Formula	Symmetry	System	Functional	Remark	Result
gas-phase reaction SnH3(OEt) → SnH2(OEt) + H	-	-	ωB97M(2)//PBE0-D3(BJ)	-	bond strength as the dissociation enthalpy at T = 298 K 312.1 kJ/mol
Mo(110) surface with a 1/2 ML (2×1) oxygen overlayer in threefold sites	-	Ga atom (in C2H6Ga; bonded to 2 C, and to 2 O of the surface) of reacted GaMe3 (split into C2H6Ga (on O) and CH3 (on Mo)), coverage 0.89 per nm²	r2SCAN ΔSCF on r2SCAN+rVV10 geometries	not checked against measurements; other products may be lower	core-level Ga 2p3/2 binding-energy shift (relative to Ga bonded to 3 C in gaseous GaMe3, after adding the adsorbate-free surface's work function) -0.62 eV; initial-state part of the Ga 2p3/2 shift (relative to Ga bonded to 3 C in gaseous GaMe3, after adding the adsorbate-free surface's work function) 1.28 eV; final-state (screening) part of the Ga 2p3/2 shift (relative to Ga bonded to 3 C in gaseous GaMe3, after adding the adsorbate-free surface's work function) -1.90 eV
amorphous SiCN:H with a hydrogen content of 39 at.% (simulation cell Si36N22C28H54)	-	one Ar atom, at one cell's bottleneck, centred 2.02 Å from the nearest atom of the undisturbed glass, closest contact Ar to H 2.22 Å	transition-state theory on r2SCAN+rVV10	not checked against measurements; the glass is a bond-switching model; uncertain by an order of magnitude or more; a real film may be far more permeable	base-10 logarithm of the gas permeability of that cell in mol/(m·s·Pa) at 25 °C in the dilute limit -24.5; base-10 logarithm of the gas permeability of that cell in mol/(m·s·Pa) at 200 °C in the dilute limit -20.6; base-10 logarithm of the gas permeability of that cell in mol/(m·s·Pa) at 400 °C in the dilute limit -18.6
a-SiO2 with a surface OH coverage of 4.1 per nm²	-	HfI4 adsorbed on a full inhibitor layer of acetic acid (bound by AcOH + OH* → C2H3O2* + H2O; 3.4 per nm²), 1.45 nm² cell	rev-vdW-DF2//r2SCAN+rVV10	not checked against measurements; one patch of a glass that a learned potential made; the slab has a lower form	molecular adsorption energy (negative if bound) -1.22 eV
pristine Ru(0001)	-	reaction Hacac → acac* + H* (by O-H scission; Hacac = acetylacetone (enol)), 1.01 nm² cell, gas at 10 Pa	transition-state theory on r2SCAN+rVV10	this method missed its lab check on sticking probabilities; assumes that the H is carried off; with estimated vibrations	log10 of the net turnover frequency in s⁻¹ at 150 °C, neglecting competing reactions 1.5; log10 of the net turnover frequency in s⁻¹ at 250 °C, neglecting competing reactions 3.6; log10 of the net turnover frequency in s⁻¹ at 350 °C, neglecting competing reactions 4.3; log10 of the net turnover frequency in s⁻¹ at 450 °C, neglecting competing reactions 4.3
clean Si(001)-(2×1) under +3.0% biaxial strain	-	reaction SiH4(g) → SiH3* + H* (dissociative adsorption) at the two atoms of one dimer (bare Si and bare Si), 2.51 nm² cell	r2SCAN+rVV10	-	product-state bond length of the newly formed Si–Si bond 2.34 angstrom; H–Si distance for the bond formed in the reaction, in the product 1.49 angstrom
amorphous InGaZnO4 (cooled at 270 K/ps)	-	Zn atom (bonded to 5 O; 2.40 Å from the defect) at interstitial H (charge -1; as a hydroxyl; nearest metals Zn at 2.4 Å, Ga at 2.4 Å, Ga at 2.8 Å, Ga at 3.4 Å and Ga at 3.6 Å)	LAK on r2SCAN geometries	such values missed their lab check; a learned potential made the glass; metals trap two of the electrons, and in HSE06 such forms are almost never as stable as charge +1; includes a lasting rearrangement of the glass	electric quadrupole interaction constant C_Q(⁶⁷Zn) 8.1 MHz
the reaction cyclo[CH(SiCl2)CHCHCHCH]* → cyclo[CH(SiCl)CHCHCHCH]* + Cl* on Si-terminated TiSi(210) (axes b < c < a)	-	-	harmonic transition-state theory on RPBE//rev-vdW-DF2	-	log10 of the forward rate constant in s⁻¹ at 200 °C 12.1; log10 of the forward rate constant in s⁻¹ at 300 °C 12.2; log10 of the forward rate constant in s⁻¹ at 400 °C 12.3; log10 of the backward rate constant in site⁻¹ s⁻¹ at 300 °C and unit coverages 10.3
clean TiN(100) surface	-	reaction C5H13O2Si* → C3H7* + C2H6O2Si* at a full inhibitor layer of trimethoxy(propyl)silane (bound by Si(nPr)(OMe)3 → SiC5H13O2* + CH3O*; 1.7 per nm²), 1.78 nm² cell	optB88-vdW//r2SCAN+rVV10	r2SCAN+rVV10 missed its lab check on layers' densities and losses; the products may lie far above their lowest places	energy of reaction to the adsorbed products 1.50 eV
SiCl3 adsorbed on Si-terminated NbSi2(10-12)	-	-	rev-vdW-DF2	-	nearest-neighbour Si_ads–Nb_surf distance 2.60 angstrom; nearest-neighbour Cl_ads–Nb_surf distance 2.86 angstrom; d_max(Cl-Si) within the adsorbate 2.23 angstrom
dissociation of adsorbed AlH3Cl into adsorbed AlH3 and Cl on Cu(111)	-	-	harmonic transition-state theory on rev-vdW-DF2	this method missed its lab check on barriers	log10 of the forward rate constant in s⁻¹ at 200 °C 7.0; log10 of the forward rate constant in s⁻¹ at 300 °C 8.1; log10 of the forward rate constant in s⁻¹ at 400 °C 8.8; log10 of the backward rate constant in site⁻¹ s⁻¹ at 300 °C and unit coverages 11.7
the gas-phase dissociation Ru(CO)(PMe3)⁻ → Ru(CO)⁻ + PMe3	-	-	ωB97M-V//ωB97X-D3(BJ)	not checked against measurements	D(0 K) 1.08 eV
non-crystalline Si3N4 with 4.3 surface NH2 and 4.3 surface NH per square nanometer	-	reaction N-H* + Ru(C6H6)(chd) → N-Ru(C6H6)(chd·H)* (Ru(C6H6)(chd) = (benzene)(1,3-cyclohexadiene)ruthenium) at a full inhibitor layer of acetic acid (bound by AcOH + NH2* → C2H3O2* + NH3; 4.3 per nm²), 1.16 nm² cell	rev-vdW-DF2//r2SCAN+rVV10	not checked against measurements; a spectator ligand has slipped on or left its metal; its edge-sharing tetrahedra may be unusually reactive; one patch of a glass that a learned potential made; the slab has a lower form	transition-state energy relative to the separated reactants 1.44 eV; ΔE‡ (from the adsorbed state) 2.16 eV; change in transition-state energy on inhibition, inhibited minus uninhibited, most favourable site on each surface 0.50 eV; reaction energy from the separated reactants to the adsorbed products 1.11 eV
Al6 cluster on Ta(110)	-	lowest form found, unreacted with the surface	r2SCAN+rVV10	this method missed its lab check	average adatom–adatom binding energy per atom of the cluster, isolated-adatom reference (positive = attractive) 0.37 eV; detachment energy of one atom to an isolated adatom 0.49 eV; E_form per atom (vs. bulk metal) -0.60 eV; mean adsorption energy per atom relative to free atoms (positive = exothermic) 4.34 eV; dissociation energy into adsorbed 4-atom and 2-atom clusters 0.60 eV; dissociation energy into adsorbed 3-atom and 3-atom clusters 0.78 eV
gas-phase dissociative ionization e⁻ + TiCp(NMe2)3 → Ti(NMe2)3⁺ + Cp + 2 e⁻	-	-	B2GP-PLYP-D3(BJ)//ωB97X-D3(BJ)	not checked against measurements	0 K thermochemical threshold energy 9.05 eV
corundum (alumina)	-	Al-site Ga (Ga(Al))	DD-RSH-CAM	this charge state isn't settled	closest gallium–oxygen distance, charge state +2 1.79 angstrom; off-center displacement of Ga (charge state +2) 0.29 angstrom; closest gallium–oxygen distance, charge state +1 1.82 angstrom; off-center displacement of Ga (charge state +1) 0.19 angstrom; closest gallium–oxygen distance, charge state -2 2.10 angstrom; off-center displacement of Ga (charge state -2) 0.51 angstrom
gas-phase reaction CH3CHO → CH3 + HCO	-	-	PBE0-D3(BJ)	-	reaction enthalpy at 298 K 352.2 kJ/mol; entropy change of the reaction at 298 K and 1 bar 157 J/(mol K)
3C-silicon carbide	F-43m	C-site Fe (Fe(C)), charge +2, 2 unpaired electrons, Fe relaxed off the site, like an interstitial beside a vacancy, no free-carrier scattering, 1e20 defects/cm³	HSE06 (partly with r2SCAN force constants) + T-matrix and Boltzmann transport	the same calculation in r2SCAN missed its lab check on dopants that give free carriers; the defect's scattering is probably a little low; leaves out scattering by the defect's spin or reorientation; may not be converged in the phonon mesh; from a small supercell, whose images affect the defect strongly	phonon thermal conductivity at 300 K with defect-induced force-constant changes but no mass difference 254 W/mK
CH3 on Al/Ni-terminated NiAl(110) with 6.4 preadsorbed CH per nm²	-	0.94 nm² cell	rev-vdW-DF2	the layer rearranges into a lower form than its reference	q_ads (Bader) -0.50 e; adsorbate-induced work function change -0.25 eV; largest harmonic frequency of the adsorbed species 2983 cm-1
aqueous species La(OH)2(H2O)5⁺	-	distorted pentagonal bipyramidal, singlet	B3LYP-D4/C-PCM with no outer waters	-	d_min(La–OH) 2.301 angstrom; d_max(La–OH) 2.429 angstrom; length of the shortest La–OH₂ bond 2.635 angstrom; longest La–water bond distance 2.783 angstrom
BiPd3	Pmma	r2SCAN structure, axes c < b < a	r2SCAN with spin–orbit coupling	-	areal ballistic conductance for transport normal to the (001) plane 0.447 ×10¹⁵ S/m²; areal ballistic conductance for transport normal to the (100) plane 0.333 ×10¹⁵ S/m²; areal ballistic conductance for transport normal to the (010) plane 0.296 ×10¹⁵ S/m²; areal ballistic conductance for transport normal to the (110) plane 0.312 ×10¹⁵ S/m²; areal ballistic conductance for transport normal to the (101) plane 0.437 ×10¹⁵ S/m²; areal ballistic conductance for transport normal to the (011) plane 0.387 ×10¹⁵ S/m²
two-atom system of uncharged K and Te in free space	-	lowest electronic state found, the interaction energy over the bare nuclei's repulsion	scalar-relativistic r2SCAN	not checked against measurements	screening function φ(1.2 Å) 0.00710; screening function φ(1.3 Å) 0.00526; screening function φ(1.4 Å) 0.00388; screening function φ(1.5 Å) 0.00286; screening function φ(1.6 Å) 0.00212; screening function φ(1.8 Å) 0.00114
electron-impact fragmentation of TiCl2(OH) gas into the cation TiCl(OH)⁺ and the atomic anion Cl⁻	-	-	ωB97M-V//ωB97X-D3(BJ)	not checked against measurements	0 K thermochemical threshold energy 8.48 eV
amorphous Si36F8O68 representing fluorosilicate glass (SiOF) with 7 at.% F	-	one Ne atom, at one cell's bottleneck, in a ring of 8 Si and 8 O atoms, centred 1.78 Å from the nearest atom of the undisturbed glass, closest contact Ne to F 2.37 Å	transition-state theory on r2SCAN+rVV10	not checked against measurements; the glass is a bond-switching model; the top is approximate, as no saddle converged; uncertain by an order of magnitude or more; a real film may be far more permeable	base-10 logarithm of the gas permeability of that cell in mol/(m·s·Pa) at 25 °C in the dilute limit -19.6; base-10 logarithm of the gas permeability of that cell in mol/(m·s·Pa) at 200 °C in the dilute limit -17.4; base-10 logarithm of the gas permeability of that cell in mol/(m·s·Pa) at 400 °C in the dilute limit -16.3; base-10 logarithm of the gas permeability of that cell in mol/(m·s·Pa) at 900 °C in the dilute limit -15.1
a free-standing (101) film of 6 cation layers cut from rutile (P42/mnm) GeO2	-	bare	LDA on r2SCAN+rVV10 geometries	not checked against measurements	surface energy σ (mean of both faces) 1.9 J/m^2; formation energy from the bulk rutile polymorph (P42/mnm) 468.4 meV per cation; absolute vacuum-level difference between the two surfaces 0.01 eV
SiO on Rh(111)	-	-	RPBE//rev-vdW-DF2	the same calculation in rev-vdW-DF2 missed its lab check	Ead (negative = bound) -2.49 eV; formation energy relative to H2O(g), SiH4(g) and H2(g) -1.13 eV
layered hexagonal AlN alloyed with Er (33.3% of the cation sublattice), flat layers imposed	-	stress-free, one quasi-random Al32Er16N48 cell	r2SCAN+rVV10	-	Al effective coordination number 4.1; average bond distance of Al to its bonded neighbors 1.963 angstrom; Er effective coordination number 4.7; average bond distance of Er to its bonded neighbors 2.232 angstrom; N effective coordination number 3.9; average bond distance of N to its bonded neighbors 2.021 angstrom
the reaction SiClCH3* → CH3* + SiCl* on Si-terminated ZrSi2(021) (axes c < a < b)	-	-	harmonic transition-state theory on optB88-vdW//rev-vdW-DF2	the same calculation in rev-vdW-DF2 missed its lab check on barriers	log10 of the forward rate constant in s⁻¹ at 200 °C -2.3; log10 of the forward rate constant in s⁻¹ at 300 °C 0.3; log10 of the forward rate constant in s⁻¹ at 400 °C 2.1; log10 of the backward rate constant in site⁻¹ s⁻¹ at 300 °C and unit coverages -3.7
amorphous multicomponent oxide with In, Ga and Zn cations in a mole ratio of 1:1:2	-	O atom (neighbours Ga at 1.95 Å (which has 4 O), Zn at 2.05 Å (4 O), Ga at 2.14 Å (3 O), Ga at 2.19 Å (5 O); 2.92 Å from the defect) at an O vacancy (charge 0; the missing O was bonded to 2 Ga and 1 Zn; nearest metals Ga at 1.5 Å, Ga at 1.8 Å, Ga at 3.2 Å, Zn at 3.3 Å and Zn at 3.4 Å)	DFT-r2SCAN	not checked against measurements; a learned potential made the glass; includes a lasting rearrangement of the glass; with the core hole its sign may differ	initial-state O 1s binding energy relative to the average for oxygen in the defect-free film 0.97 eV; O 1s BE shift (initial state only, same atom, defective minus pristine) 0.46 eV
Sb4 on S-deficient monolayer MoS2 (freestanding, one S vacancy per 16 top S sites)	-	lowest form found, unreacted with the surface	r2SCAN+rVV10	this method missed its lab check; each separated part has a vacancy of its own	average adatom–adatom binding energy per atom of the cluster, isolated-adatom reference (positive = attractive) -0.63 eV; detachment energy of one atom to an isolated adatom -0.08 eV; dissociation energy into adsorbed 2-atom and 2-atom clusters 0.82 eV
adsorbed HCl on a fluorinated wz-ZnO (10-10) surface carrying 11.9 F atoms per nm²	-	coverage 0.75 per nm², intact	rev-vdW-DF2//r2SCAN+rVV10	not checked against measurements; the surface is metastable, as it has a lower form; at best metastable, as a reacted form is lower in r2SCAN+rVV10	energy of adsorption, negative when adsorption is favorable -0.30 eV
amorphous multicomponent oxide with In, Ga and Zn cations in a mole ratio of 2:1:1	-	metal with a share of the trapped electrons at an O vacancy (charge 0)	LAK on r2SCAN geometries	such values missed their lab check; a learned potential made the glass; some sites may ionize in a larger cell	greatest absolute value of e²qQ/h (C_Q) for ⁷¹Ga among 16 such sites occupied by gallium 33.2 MHz; standard deviation (1σ) of the magnitude of the ⁷¹Ga quadrupolar coupling constant C_Q over 16 sites where that atom is Ga 5.8 MHz